Calculated properties

Task: estimate the CHGNet 0.3.0 (machine-learned potential) result for Mo5Ni2 (C2/m) (P = 3 GPa) (remark: doubtful: it relaxed to a cell whose proportions differ from the given one's by over 8%).
Answer: cell volume per atom 14.3 Å³ per atom

Q: What does TM give for Zr3CdC (Cmcm)?
A: The average DOS within approximately ±0.2 eV of the Fermi level is 0.727 states/eV per atom.

Task: estimate the DFT-HSE06 result for Ti2Fe2Rh2InAl (P-4m2) (remark: doubtful).
Answer: calculated VBM–CBM gap 0.97 eV

Task: estimate the DFT-r2SCAN result for WIr2Co (Cmcm).
Answer: E_f -0.21 eV atom⁻¹

Q: What does optB88-vdW give for HgTeSe2 (C2/m)?
A: The bulk modulus K is 35 GPa.

Task: estimate the PET-OMat-S (machine-learned potential) result for Y5Ti3N8 (R-3m) (uniaxially strained by +1.6% along [1-100]).
Answer: cell volume per atom 12.7 Å³ per atom

Task: estimate the rSCAN result for Sc2TeS (P4/mmm) (using the Sc2TeSe cell parameters).
Answer: calculated VBM–CBM gap 0.00 eV

Task: estimate the SevenNet-l3i5 (machine-learned potential) result for Na2CdBr4 (Cmmm) (uniaxially strained by -0.75% along [001]).
Answer: cell volume per atom 30.8 Å³ per atom